ordered InP0.5As0.5 in No. 156 was studied in r2SCAN+rVV10, where its theoretical smallest direct gap equals 0.421 eV.

Within GW (G₀W₀@LDA), cubic O3PbTi (under 3 GPa pressure) is found to have a theoretical smallest direct gap of 2.814 eV.